Simulation summary

diamond cubic Si (Fd-3m), C on Si's site next to interstitial F, charge -1, Cs but nearly C2v symmetry, atom: the defect's C, with 4 Si and 1 F as neighbours; r²SCAN; largest eigenvalue of the on-site force-constant matrix (all other atoms held fixed): 17.1 eV/Å²; on-site IFC (intermediate axis, other atoms fixed): 15.5 eV/Å²; on-site force constant along the softest direction (all other atoms fixed): 10.8 eV/Å²
4H-SiC (P63mc), N on C's site next to a vacancy of C, 4H polytype, charge 0, Cs symmetry, atom: the defect's N, with 3 Si as neighbours; r²SCAN; largest eigenvalue of the on-site force-constant matrix (all other atoms held fixed): 26.1 eV/Å²; on-site IFC (intermediate axis, other atoms fixed): 25.3 eV/Å²; on-site force constant along the softest direction (all other atoms fixed): 10.4 eV/Å²
α-Al2O3 (#167), hydrogen-nitrogen pair (H(i)–N(O)), charge +1, C1 symmetry, atom: the defect's N, with 1 H and 4 Al as neighbours; r²SCAN; largest eigenvalue of the on-site force-constant matrix (all other atoms held fixed): 41.1 eV/Å²; on-site IFC (intermediate axis, other atoms fixed): 21.1 eV/Å²; on-site force constant along the softest direction (all other atoms fixed): 11.1 eV/Å²
α-quartz SiO2 (P3221), interstitial O next to interstitial O, charge -2, C1 symmetry, atom: one of the defect's two O, with 1 O and 1 Si as neighbours; r²SCAN (remark: further local modes may be missing); largest eigenvalue of the on-site force-constant matrix (all other atoms held fixed): 30.4 eV/Å²; on-site IFC (intermediate axis, other atoms fixed): 20.1 eV/Å²; on-site force constant along the softest direction (all other atoms fixed): 7.43 eV/Å²
o-HfO2 (#29), hydrogen-nitrogen pair (H(i)–N(O)), charge 0, at a 3-fold site of O, C1 symmetry, atom: the defect's H, with 1 N and 2 Hf as neighbours; r²SCAN; largest eigenvalue of the on-site force-constant matrix (all other atoms held fixed): 41.0 eV/Å²; on-site IFC (intermediate axis, other atoms fixed): 3.13 eV/Å²; on-site force constant along the softest direction (all other atoms fixed): 2.35 eV/Å²; harmonic ZPE(H) − ZPE(D): 89 meV
beta-N4Si3, silicon self-interstitial (Si(i)), charge -2, Cs symmetry, atom: the defect's Si, with 2 N and 4 Si as neighbours; r²SCAN; largest eigenvalue of the on-site force-constant matrix (all other atoms held fixed): 18.5 eV/Å²; on-site IFC (intermediate axis, other atoms fixed): 9.11 eV/Å²; on-site force constant along the softest direction (all other atoms fixed): 7.20 eV/Å²